{"compound": "B1 yttrium mononitride", "measured": "formation enthalpy = -1.55 eV/atom (fcc, 298 K)", "method": "DFT-HSE06", "heat of formation [eV/atom]": -1.8}
{"compound": "orthorhombic Mo3PtB4", "space_group": "Pmmm", "method": "DFT-PBEsol", "volume [Å³ per atom]": 10}